DFT results

crystal & case & method & remark & site spin magnetisation (Voronoi-cell integration) [electrons] & N$_{s}$↑ − N$_{s}$↓ in the atom's PAW sphere [electrons] & site-projected net spin of p character (PAW sphere) [electrons] & d-projected spin magnetization within the atom's PAW sphere [electrons] \\
\hline
diamond cubic Si & germanium-zinc pair (Ge$_{\mathrm{Si}}$–Zn$_{\mathrm{Si}}$), charge -1, spin 1/2, about Cs symmetry, nucleus: Si with 4 Si at 2.35 to 2.36 Å, 5.97 Å from the atom with the most spin & HSE06 & sensitive to the k-mesh & 0.024 & 0.001 & 0.010 & 0.001 \\